[transition-state theory on HSE06-D3(BJ)//r²SCAN+rVV10] bare (10-10) face of hexagonal wurtzite ZnO, ligand transfer O* + NbF5 → O-NbF4* + F*, which hands F to a top Zn atom (originally bonded to 3 O), cell area 1.34 nm² (remark: not checked against measurements; a higher saddle may lie on the way): log10 of the kinetic constant in s⁻¹ for the adsorbed molecule passing over the barrier at 150 °C = 6.7, log10 of the kinetic constant in s⁻¹ for the adsorbed molecule passing over the barrier at 250 °C = 7.9, log10 of the kinetic constant in s⁻¹ for the adsorbed molecule passing over the barrier at 350 °C = 8.8
[ωB97M-V/C-PCM//B3LYP-D4] aqueous cleavage of the Si-H bond of SiH(SiH3)2-H (a cluster model of silicon) by water (helped by F⁻), plus 3 explicit H2O, etchant conc. 1 M, proceeding associatively (remark: this method missed its lab check; the change with temperature is unreliable): decadic logarithm of the Eyring–Polanyi rate per bond in s⁻¹ at 80 °C with etchant at 1 mol dm⁻³ = -5.4
[scalar-relativistic r²SCAN] isolated system of one neutral calcium atom and one neutral selenium atom, for the lowest-energy unrestricted determinant found: spin-squared expectation value ⟨S²⟩ at 0.25 Å = 0.00, spin-squared expectation value ⟨S²⟩ at 0.3 Å = 0.00, spin-squared expectation value ⟨S²⟩ at 0.35 Å = 0.00, spin-squared expectation value ⟨S²⟩ at 0.4 Å = 0.00, spin-squared expectation value ⟨S²⟩ at 0.45 Å = 2.01, spin-squared expectation value ⟨S²⟩ at 0.5 Å = 2.01
[harmonic transition-state theory on RPBE//rev-vdW-DF2] AlH(CH3)2Cl* + Rh(PF3)2* → Al(CH3)2Cl* + RhH(PF3)2* step on the (110) surface of RhAl with mixed Al/Rh termination (remark: a bond is so stretched that an adsorbate may be little more than its pieces; the barrier may be far too high, as the path may not begin at the reactant's lowest pose; only an estimate, as no saddle converged): log10 k_fwd (s⁻¹ per site, unit coverages) at 200 °C = -7.3, log10 k_fwd (s⁻¹ per site, unit coverages) at 300 °C = -4.0, log10 k_fwd (s⁻¹ per site, unit coverages) at 400 °C = -1.7
[r²SCAN ΔSCF] amorphous InGaZnO4 (cooled at 270 K/ps), O atom (neighbours Ga at 1.88 Å (which has 4 O), Zn at 2.02 Å (4 O), Zn at 2.07 Å (4 O), In at 2.35 Å (5 O); 2.53 Å from the defect) at interstitial H (charge -1; as H on metal; nearest metals Zn at 1.6 Å, In at 1.8 Å, Ga at 2.5 Å, Zn at 3.0 Å and In at 3.2 Å) (remark: not checked against measurements; a learned potential made the glass; usually not the lowest form at this charge; without the cell's charged background, about 0.2 eV higher per unit of positive charge): O 1s core-level shift (CLS) from the mean O binding energy in the pristine film = 0.23 eV
[DD-RSH-CAM] monoclinic ZrO2 (P21/c), Ga substitutional on Zr (remark: this method missed its lab check): highest stable charge state = 1 e
[r²SCAN+rVV10] BF3 adsorbed on α-quartz SiO2(0001) with 9.7 geminal silanols per nm², coverage 0.70 per nm², intact: net Bader charge of the adsorbate = -0.06 e, adsorption-induced vacuum level shift = 0.54 eV
[a collision-limit estimate on r²SCAN-D4//PBE0-D3(BJ)] the gas-phase reaction SiH3(NHMe) → SiH3 + NHMe (remark: not checked against measurements): log10 of an upper bound on the high-pressure rate constant in s⁻¹ at 200 °C = -22.1, log10 of an upper bound on the high-pressure rate constant in s⁻¹ at 300 °C = -15.1, log10 of an upper bound on the high-pressure rate constant in s⁻¹ at 400 °C = -10.2
[DFT-r2SCAN] diamond cubic Si, As interstitial, total magnetic moment 1 μB for q = 0 and 0 μB for q = -1 (remark: other motions may carry the capture; one vibration describes it poorly; such barriers missed their lab check, and real ones can be far lower): Marcus activation energy for electron capture by the defect in charge state 0 = 0.05 eV, Marcus hole-capture barrier, q = -1 = 0.42 eV
[r²SCAN with semicore states] amorphous In-Zn oxide (In:Zn = 1:5), O atom (bonded to 1 In and 3 Zn at 2.00 to 2.08 Å), defect-free, quenched sample 2 (remark: such values missed their lab check; a learned potential made the glass): electric quadrupole coupling constant C_Q of the O-17 nucleus = 1.61 MHz
[DD-PBE0 on HSE06 geometries] baddeleyite-type HfO2, Al–F defect pair (Al(Hf)–F(i)), charge -1, spin 1/2, about C1 symmetry, nucleus: O with 3 Hf at 2.06 to 2.13 Å, 2.49 Å from the atom with the most spin (remark: this charge is never the stable one; the sign means little, as η is near 1): nuclear quadrupole coupling constant of ¹⁷O = -1.04 MHz
[r²SCAN-D4//ωB97X-D3(BJ)] gas-phase ion-pair formation e⁻ + Se(OH)(OMe) → Se(OMe)⁺ + OH⁻ + e⁻ (remark: not checked against measurements): 0 K thermochemical threshold energy = 9.82 eV